DFT-r2SCAN gives HfMoZn [Imma] a volume of 17.0 A^3/atom.